Task: estimate the r2SCAN result for an O atom (bonded to 1 Ga and 2 Zn at 1.85 to 1.93 Å) in amorphous Ga-Zn oxide (Ga:Zn = 1:5) (defect-free, quenched sample 4) (remark: such values missed their lab check; a learned potential made the glass).
Answer: quadrupole coupling C_Q of ¹⁷O 4.31 MHz and field-gradient asymmetry η 0.43

Task: estimate the PBEsol on HSE06 geometries result for interstitial Si (charge -2; 5.8 Å into the amorphous Si3N4 from the interface; nearest its centre are Si at 0.0 Å, H at 1.4 Å and N at 1.7 Å) in a stack of SiO2/Si3N4 stack (remark: atoms' shifts narrowly missed their lab check; one small model of the interface; includes a wider rearrangement of the stack; a bond of the stack has broken).
Answer: initial-state N 1s binding-energy shift caused by the defect (one atom 1.7 Å from the defect's centre, the lower in value of 2 sorts there) -1.35 eV, initial-state N 1s binding-energy shift caused by the defect (one atom 1.7 Å from the defect's centre, the higher in value of 2 sorts there) -1.16 eV, initial-state Si 2p binding-energy shift caused by the defect (one atom 2.3 Å from the defect's centre) -1.36 eV, initial-state Si 2p binding-energy shift caused by the defect (one atom 2.9 Å from the defect's centre) -1.46 eV, initial-state Si 2p binding-energy shift caused by the defect (one atom 3.0 Å from the defect's centre, the lower in value of 2 sorts there) -1.53 eV and initial-state Si 2p binding-energy shift caused by the defect (one atom 3.0 Å from the defect's centre, the higher in value of 2 sorts there) -1.26 eV

Task: estimate the RPBE on r2SCAN geometries result for vacancy-mediated Ir diffusion in dimolybdenum carbide (Pbcn) (Mo-site substitution plus Mo vacancy, a < c < b cell convention) (remark: not checked against measurements; activation energies built on it missed their lab check).
Answer: migration barrier (along [001]) 2.65 eV, upper bound on the migration barrier (within the (010) plane) 2.75 eV, upper bound on the migration barrier (in all three dimensions) 2.87 eV and top of the highest hop in which the guest moves (above the lowest guest-vacancy pair) 2.27 eV

Q: What does HSE06 give for an Ag atom occupying a Zr lattice site in HZO (Cmmm)?
A: The highest stable charge is 1 e and the lowest stable charge is -3 e.